DFT results

With r2SCAN, we obtain for thiourea (CH4N2S) (Pnma) a m_e* of 1.41 m₀.